Computed values

According to HSE06, Rb2CaMgCl6 (P-3m1) has a calculated direct band gap of 6.31 eV. At the RPBE level, Pt₃In/Re(0001) under +2% strain at 250 °C shows an energy change of the most favourable swap with the second atomic layer of 0.74 eV and an Ead of CO of -0.879 eV.